With r²SCAN, we obtain for tetragonal Cu2Sm3O6 [I4/mmm, No. 139] a variation of reflectance R with polarisation at 633 nm of 11 points, an avg. imaginary dielectric constant from band-to-band transitions (800–2500 nm) of 0.0, a ⟨σ_abs⟩/V over the 700–1350 nm band for a small sphere in H₂O of 19.7 μm² per μm³ and a ⟨σ_abs⟩/V over the 400–700 nm band for a small sphere in H₂O of 4.6 μm² per μm³.
With r²SCAN, we obtain for CaSnO3 [Pnma] a magnetic moment per atom of 0.0 μ_B/atom.
With r²SCAN, we obtain for the (100) tetragonal Ba3SiO surface [I4/mcm, No. 140] a surface energy of 0.5 J/m².
Calculations on rhombohedral Hf3CN [R3m, No. 160] with GGA-PBEsol yield an average volume per atom of 14 Å³ per atom.
With r²SCAN, we obtain for trigonal Be7MgO8 [P3m1, No. 156] a ρ of 3.01 g/cm3, an energy above the convex hull of competing phases of 81 meV per atom and a cohesive energy of the solid of 6.09 eV per atom.
Calculations on the (211) cubic In3Ir3Ge4 surface [Im-3m, No. 229] with r²SCAN yield a surface energy of 1.1 J/m².
With r²SCAN, we obtain for Ba2Re2O9 [Pnma] a magnetic moment per atom of 0.0 μ_B/atom.
Calculations on the (10-1) triclinic ReRb3O5 surface [P-1, No. 2] with r²SCAN yield an E_vac − E_VBM of 3.8 eV.
Calculations on orthorhombic NbNCl [Pmmn, No. 59] with r²SCAN, for the best-conducting or the mean polarisation yield a threshold energy for interband transitions to give ε″ = 1 (most conductive or averaged polarisation) of 0.68 eV and a first plasmon energy Ep (best-conducting or mean polarisation) of 2.58 eV.
With strained cells' levels (r²SCAN, without spin-orbit coupling), we obtain for triclinic Re5TaTe8 [P1, No. 1] (temperature: 600, bands: hse06, carriers: holes, doping: 19) a hole deformation potential of 1.8 eV.
As measured, La3S4 (I-43d) has a formation enthalpy of -401 kcal/mol (298 K). With r²SCAN+rVV10, we obtain for La3S4 [I-43d] a heat of formation of -2.5 eV per atom.
Calculations on rhombohedral VMgS2 [R-3m, No. 166] with r²SCAN+rVV10 yield a bulk modulus of 89 GPa.
Calculations on tetragonal CuCsSiS4 [I4/mcm, No. 140] with r²SCAN yield a heat of formation of -0.8 eV per atom.
With derived from HSE06 and from r²SCAN's bands fitted to HSE06's (with spin-orbit coupling), we obtain for tetragonal GaPbSbO6 [P42nm, No. 102] (temperature: 300, bands: hse06, carriers: electrons, doping: 19) a theoretical SOC-corrected band gap of 1.81 eV.
Calculations on trigonal Bi2PTe3Br3 [P31m, No. 157] with rev-vdW-DF2 yield a heat of formation of -0.4 eV per atom.
Calculations on trigonal Al2Li6Si [P-3m1, No. 164] with r²SCAN yield an average volume per atom of 16 Å³ per atom.
With r²SCAN, we obtain for monoclinic Mo2Ta2C3 [C2/m, No. 12] a shear modulus G of 143 GPa and an E of 360 GPa.
Calculations on the (210) cubic NiScLiSi surface [F-43m, No. 216] (non-spin-polarized) with r²SCAN yield a surface energy of 1.6 J/m².
With r²SCANh, we obtain for orthorhombic Ta3CuO8 [Ibam, No. 72] a heat of formation of -2.8 eV per atom.
With r²SCAN, we obtain for TiPt5Hg2 [P4/mmm] a shear modulus G of 58 GPa and an E of 159 GPa.
With r²SCAN, we obtain for cubic ZnPtSc2 [Fm-3m, No. 225] a theoretical electronic band gap of 0.0 eV.
Calculations on ScSbO3 [R-3] with r²SCAN+rVV10 yield a shear modulus G of 26 GPa and an E of 65 GPa.
With GGA-PBEsol, we obtain for cubic AlFe5S8 [F-43m, No. 216] a shear modulus G of 51 GPa and an E of 136 GPa.
Calculations on cubic Fe24Zr5 [I-43m, No. 217] with r²SCAN yield an average volume per atom of 14 Å³ per atom.
Calculations on tetragonal Al2GeSe [P-4m2, No. 115] with HSE yield a theoretical direct band gap of 1.24 eV and a theoretical SOC-corrected band gap of 1.10 eV.
With r²SCAN, we obtain for tetragonal NbTi4N5 [I4/m, No. 87] (spin-orbit: if heavy) a logarithmic average phonon frequency ω_log in r2SCAN, including any spin-orbit correction of 28.1 meV, a London magnetic penetration depth of the defect-free crystal (r2SCAN plus any SOC correction) of 41 nm, an intrinsic coherence length ξ0 (r²SCAN, SOC-corrected where applicable) of 35 nm, a superconducting gap variation across the Fermi surface (r2SCAN, SOC-corrected where applicable) of 75 %, a product λ⟨ω²⟩ of EPC constant and mean square phonon frequency in r2SCAN, with any SOC correction of 1100 meV² and a clean-limit depairing current density of 173 MA/cm².
With r²SCAN, we obtain for CeHf7O16 [P-42m] a bulk modulus of 184 GPa.
With r²SCAN, from the Fermi surface, we obtain for IrAl4 [C2/m] a mean plasma frequency of 4.42 eV.
Calculations on the (11-20) surface of LiBeSb [R3m] with r²SCAN+rVV10 yield a surface energy of 0.9 J/m².
Calculations on 3C-SiC [F-43m] (gap: HSE06, wavelength: 589, thickness: 500) with r²SCAN with independent particles and HSE06's gap, where absorption reaches 1 per μm (remark: by direct transitions alone, 3.50 eV above the indirect gap) yield an absorption onset (α = 1 μm⁻¹) of 5.73 eV.
Calculations on orthorhombic VInZnO4F2 [Pna21, No. 33] with r²SCAN yield an average volume per atom of 13 Å³ per atom.
With HSE06, with r²SCAN's spin-orbit correction, we obtain for tetragonal Sn3Ga8Te17 [P4, No. 75] (light: sun, lifetime: 1, gap: HSE06, bands: semilocal) a theoretical band gap Eg in the photovoltaic cell of 1.32 eV.